With r²SCAN + SOC, we obtain for electrons in the conduction band of stannite SnZnAg$_{2}$S$_{4}$ (remark: The undoped crystal's own electrons and holes change the coefficient by 10 μV/K or more up to 10¹⁸ per cm³ at 900 K, and the second set's often at heavier doping and lower temperature too. Those values hang on the gap, and on giving electrons and holes the same relaxation time. r2SCAN usually makes a gap too narrow. HSE06 gives these bands a gap of 1.34 eV) a 300 K Seebeck coefficient when doped to 1e+18 carriers per cubic centimeter of -257 uV/K, a 300 K Seebeck coefficient when doped to 1e+19 carriers per cubic centimeter of -98 uV/K and a 300 K Seebeck coefficient when doped to 1e+20 carriers per cubic centimeter of -29 uV/K.
Calculations on Mg$_{4}$Se$_{3}$S [R3m] with r2SCAN yield an ordinary index of refraction n$_{o}$ (E ⊥ c) of 2.035 and a refractive index n$_{c}$ (E ∥ c) of 2.031.
Calculations on MnLiSb [P4/nmm] (300 K) with r2SCAN yield a phonon thermal conductivity along the a axis of 7.8 W m⁻¹ K⁻¹, a lattice thermal conductivity κ$_{l}$ in the b direction of 7.8 W m⁻¹ K⁻¹ and a lattice thermal conductivity κ$_{l}$ in the c direction of 5.1 W m⁻¹ K⁻¹.
Calculations on trigonal Se [P3$_{1}$21] with HSE06 + SOC yield a σ$_{aa}$/τ at zero doping and T = 900 K of 0.00074 ×10¹⁸ per Ω m s and an undoped electrical conductivity over relaxation time along the c axis at 900 K of 0.0018 ×10¹⁸ per Ω m s.
Calculations on V$_{2}$ZnO$_{4}$ [I4$_{1}$/a] with HSE06 yield an optical dielectric constant of 4.55, a RI of 2.13, a double refraction of 0.057, an optical reflectivity at photon energies below E$_{g}$ of 0.131 and an electronic polarisability of 9.62 Å³ per formula unit.
With HSE06 + SOC, we obtain for holes in wurtzite CuI [P63mc] a 600 K Seebeck coefficient when doped to 1e+18 carriers per cubic centimeter of 582 uV/K, a 600 K Seebeck coefficient when doped to 1e+19 carriers per cubic centimeter of 386 uV/K, a 600 K Seebeck coefficient when doped to 1e+20 carriers per cubic centimeter of 204 uV/K and a 600 K Seebeck coefficient when doped to 1e+21 carriers per cubic centimeter of 69 uV/K.
With HSE06 + SOC, we obtain for electrons in the conduction band of Cr$_{2}$PtO$_{8}$ [C2/m] a 900 K Seebeck coefficient when doped to 1e+18 carriers per cubic centimeter of -747 uV/K, a 900 K Seebeck coefficient when doped to 1e+19 carriers per cubic centimeter of -549 uV/K, a 900 K Seebeck coefficient when doped to 1e+20 carriers per cubic centimeter of -352 uV/K and a 900 K Seebeck coefficient when doped to 1e+21 carriers per cubic centimeter of -161 uV/K.
Calculations on SnCu$_{6}$O$_{8}$ [Fm$\bar{3}$m] with r2SCAN yield a vibrational Helmholtz free energy at 50 K of 65 meV atom⁻¹, a vibrational Helmholtz free energy at 100 K of 64 meV atom⁻¹, a vibrational Helmholtz free energy at 200 K of 55 meV atom⁻¹, a vibrational Helmholtz free energy at 298 K of 39 meV atom⁻¹, a vibrational Helmholtz free energy at 600 K of -47 meV atom⁻¹ and a vibrational Helmholtz free energy at 1000 K of -217 meV atom⁻¹.
Calculations on In$_{2}$Te$_{5}$ [C2/m] with r²SCAN and r²SCAN+rVV10 yield an optical dielectric constant of 12.1, a vibrational part of the static dielectric constant of 42.6, a RI of 3.48, a double refraction of 1.067, an optical reflectivity at photon energies below E$_{g}$ of 0.307 and an electronic polarisability of 45.6 Å³ per formula unit.
Calculations on PdLi$_{2}$O$_{2}$ [Immm] with r2SCAN (remark: without LO-TO splitting) yield a highest phonon wavenumber at q = 0 (without LO–TO splitting) of 623 cm⁻¹.
Calculations on HgHo$_{2}$O$_{4}$ [C2/m] (600 K) with r2SCAN yield a 50% thermal conductivity accumulation frequency at 100 nm grain size of 55 cm⁻¹ and a 90% thermal conductivity accumulation frequency at 100 nm grain size of 188 cm⁻¹.
Calculations on mobile holes (h⁺) in AlBa$_{2}$Te$_{4}$ [P2$_{1}$/m] with HSE06 + SOC yield a 600 K Seebeck coefficient when doped to 1e+18 carriers per cubic centimeter of 1 uV/K, a 600 K Seebeck coefficient when doped to 1e+19 carriers per cubic centimeter of 1 uV/K, a 600 K Seebeck coefficient when doped to 1e+20 carriers per cubic centimeter of 0 uV/K and a 600 K Seebeck coefficient when doped to 1e+21 carriers per cubic centimeter of 3 uV/K.